Q: What does HISS give for Ni substituting for Pt (site 1 of 5) in VPt14Zn in P4/mmm (site fraction 1/28)?
A: The D(E) averaged from about 0.4 eV below to about 0.4 eV above EF is 0.495 states/eV per atom, the spin polarisation near the Fermi level is -25.36 %, the net μ_spin per cell is 6.09 μB and the maximum atom-resolved spin moment is 1.849 μB.

Q: What does DFT-r2SCAN give for VPd in Pnma?
A: The D(E) averaged from about 0.4 eV below to about 0.4 eV above EF is 1.200 states/eV per atom.

Task: estimate the rev-vdW-DF2 result for a neutral vacancy on the Pt sublattice (site 2 of 4) in Pt4S2Se3Te3 in Pm (calculated in a cell of 24 atoms).
Answer: D(E) averaged from about 0.4 eV below to about 0.4 eV above EF 0.348 states/eV per atom

Q: What does rev-vdW-DF2 give for PdCu4 in C2/m?
A: The D(E) averaged from about 0.4 eV below to about 0.4 eV above EF is 0.316 states/eV per atom.

Q: What does DFT-PBEsol give for a neutral vacancy on the U sublattice in UNi4Zn in F-43m (calculated in a cell of 24 atoms)?
A: The D(E) averaged from about 0.4 eV below to about 0.4 eV above EF is 1.092 states/eV per atom.

Task: estimate the DFT-r2SCAN result for L12 ZrRh3 in Pm-3m.
Answer: D(E) averaged from about 0.4 eV below to about 0.4 eV above EF 0.860 states/eV per atom

Task: estimate the DFT-PBEsol result for O substituting for F in Rb2NbF6 in P-3m1 (1 in 18) (remark: doubtful: it relaxed to a cell whose proportions differ from the given one's by over 8%).
Answer: D(E) averaged from about 0.4 eV below to about 0.4 eV above EF 0.711 states/eV per atom

Task: estimate the DFT-PBEsol result for BaSr3Ir2O9 in P-3m1.
Answer: D(E) averaged from about 0.4 eV below to about 0.4 eV above EF 0.464 states/eV per atom, spin polarisation near the Fermi level -13.31 % and maximum atom-resolved spin moment 1.088 μB